First-principles data

Crystal & System & Theory & Remark & Result \\
\hline
Hf in place of Nb at the 180° domain wall on (11-20) in R3c LiNbO3 & the Y wall, charge -1, defect at (0, 0, 0) of the non-polar parent's rhombohedral cell, one defect per 82 Å² of wall & r2SCAN on r2SCAN+rVV10 geometries & not checked against measurements; uncorrected for its images' field, which can attract the wall & barrier for the wall to step through the defect (easier direction) 0.141 eV; barrier for the wall to step through the defect (harder direction) 0.142 eV; highest overall climb for the wall to pass the defect (easier direction) 0.308 eV; highest overall climb for the wall to pass the defect (harder direction) 0.308 eV \\
aluminum substituting for gallium at the 180-degree domain wall on (21-30) in wurtzite GaN & an IDB* broken by a kink at every 2.5 cells, which steps forward by shifting these kinks along, carrying one defect of charge 0 on every 87 Å² of wall & HSE06 on r2SCAN+rVV10 geometries & not checked against measurements & barrier for the wall to step through the defect (easier direction) 1.266 eV; barrier for the wall to step through the defect (harder direction) 1.266 eV; highest overall climb for the wall to pass the defect (easier direction) 1.266 eV; highest overall climb for the wall to pass the defect (harder direction) 1.266 eV; barrier for the same area of wall without the defect 1.137 eV \\
Nb in place of Li at the 180° domain wall on (11-20) in R3c LiTaO3 & the Y wall, charge +4, defect at (0.25, 0.25, 0.25) of the non-polar parent's rhombohedral cell, one defect per 81 Å² of wall & PBEsol on r2SCAN+rVV10 geometries & not checked against measurements; the periodic cell distorts the wall's potential step; uncorrected for its images' field, which can attract the wall & barrier for the wall to step through the defect (easier direction) 0.988 eV; barrier for the wall to step through the defect (harder direction) 1.007 eV; highest overall climb for the wall to pass the defect (easier direction) 1.008 eV; highest overall climb for the wall to pass the defect (harder direction) 1.044 eV \\
O vacancy at the 180° domain wall on (10-10) in wurtzite ZnO & inversion boundary IDB* with zigzag structure, defect with q = +2, periodic wall area 201 Å² per defect, wall moved without bending & HSE06 on r2SCAN+rVV10 geometries & not checked against measurements; uncorrected for its images' field, which can attract the wall & barrier for the wall to step through the defect (easier direction) 2.058 eV; barrier for the wall to step through the defect (harder direction) 2.553 eV; highest overall climb for the wall to pass the defect (easier direction) 3.126 eV; highest overall climb for the wall to pass the defect (harder direction) 3.150 eV \\
beryllium substituting for aluminum at the 180-degree domain wall on (11-20) in wurtzite AlN & armchair domain wall, defect charge -1, wall area per defect 107 Å², moving as a flat plane & HSE06 on r2SCAN+rVV10 geometries & not checked against measurements; uncorrected for its images' field, which can attract the wall & barrier for the wall to step through the defect (easier direction) 1.914 eV; barrier for the wall to step through the defect (harder direction) 1.914 eV; highest overall climb for the wall to pass the defect (easier direction) 2.144 eV; highest overall climb for the wall to pass the defect (harder direction) 2.160 eV \\
boron substituting for aluminum at the 180-degree domain wall on (21-30) in wurtzite AlN & +4% biaxial basal-plane strain, IDB* whose step shifts kinks spaced 2½ cells apart, defect in charge state 0, 83 Å² of boundary per defect & HSE06 on r2SCAN+rVV10 geometries & not checked against measurements & barrier for the wall to step through the defect (easier direction) 0.680 eV; barrier for the wall to step through the defect (harder direction) 0.713 eV; highest overall climb for the wall to pass the defect (easier direction) 0.868 eV; highest overall climb for the wall to pass the defect (harder direction) 0.869 eV; barrier for the same area of wall without the defect 0.654 eV \\
V_O at the 180° (100) DW in polar o-phase Hf0.5Zr0.5O2 (Pca2_1) & with the tetragonal pattern reversed and the polar layers in register, cations ordered in planes that alternate along c, charge 0, defect at (0.25, 0.25, 0.25) of the non-polar parent's cell, 4-fold O site, one defect per 51 Å² of wall, wall moving with oxygen crossing the cation plane & LDA on r2SCAN+rVV10 geometries & not checked against measurements & barrier for the wall to step through the defect (easier direction) 0.065 eV; barrier for the wall to step through the defect (harder direction) 0.222 eV; highest overall climb for the wall to pass the defect (easier direction) 0.244 eV; highest overall climb for the wall to pass the defect (harder direction) 0.280 eV; barrier for the same area of wall without the defect 0.138 eV \\
substitutional zirconium at the Hf site in the 180° polarization domain wall lying on (010) in Pca2_1 HfO2 & with the tetragonal pattern kept and the polar layers in register, at +1% biaxial strain across the polar axis, charge 0, defect at (0, 0, 0) of the non-polar parent's cell, one defect per 53 Å² of wall, wall moving with oxygen staying in its cation tetrahedron & r2SCAN+rVV10 & not checked against measurements & barrier for the wall to step through the defect (easier direction) 0.262 eV; barrier for the wall to step through the defect (harder direction) 0.291 eV; highest overall climb for the wall to pass the defect (easier direction) 0.341 eV; highest overall climb for the wall to pass the defect (harder direction) 0.343 eV; barrier for the same area of wall without the defect 0.315 eV \\
yttrium substituting for aluminum at the 180-degree domain wall on (21-30) in wurtzite AlN & an IDB* broken by a kink at every 2.5 cells, which steps forward by shifting these kinks along, carrying one defect of charge 0 on every 123 Å² of wall & r2SCAN+rVV10 & not checked against measurements & barrier for the wall to step through the defect (easier direction) 1.187 eV; barrier for the wall to step through the defect (harder direction) 1.215 eV; highest overall climb for the wall to pass the defect (easier direction) 1.631 eV; highest overall climb for the wall to pass the defect (harder direction) 1.684 eV; barrier for the same area of wall without the defect 1.518 eV \\
sulfur substituting for oxygen at the 180-degree domain wall on (21-30) in wurtzite ZnO & an IDB* broken by a kink at every 2.5 cells, which steps forward by shifting these kinks along, carrying one defect of charge 0 on every 89 Å² of wall & r2SCAN on r2SCAN+rVV10 geometries & not checked against measurements & barrier for the wall to step through the defect (easier direction) 0.389 eV; barrier for the wall to step through the defect (harder direction) 0.393 eV; highest overall climb for the wall to pass the defect (easier direction) 0.524 eV; highest overall climb for the wall to pass the defect (harder direction) 0.540 eV; barrier for the same area of wall without the defect 0.486 eV \\
W substituting for Ti at the 180° domain wall on (100) in tetragonal BaTiO3 & a, b lattice-matched to SrTiO3, defect charge +2 e, position (0.5, 0.5, 0.5) in fractions of the non-polar parent unit cell, 1 defect/65 Å² of domain wall, wall constrained to stay flat while moving & LDA on r2SCAN+rVV10 geometries & not checked against measurements; uncorrected for its images' field, which can attract the wall; may not be converged with the cell's length & barrier for the wall to step through the defect (easier direction) 0.289 eV; barrier for the wall to step through the defect (harder direction) 0.290 eV; highest overall climb for the wall to pass the defect (easier direction) 0.353 eV; highest overall climb for the wall to pass the defect (harder direction) 0.353 eV \\
K in place of Ba at the 180° domain wall on (100) in tetragonal BaTiO3 & with a and b clamped to SrTiO3, charge -1, defect at (0, 0, 0) of the non-polar parent's cell, one defect per 65 Å² of wall, wall moving held flat & HSE06 on r2SCAN+rVV10 geometries & not checked against measurements; uncorrected for its images' field, which can attract the wall; may not be converged with the cell's length & barrier for the wall to step through the defect (easier direction) 0.467 eV; barrier for the wall to step through the defect (harder direction) 0.471 eV; highest overall climb for the wall to pass the defect (easier direction) 0.471 eV; highest overall climb for the wall to pass the defect (harder direction) 0.471 eV \\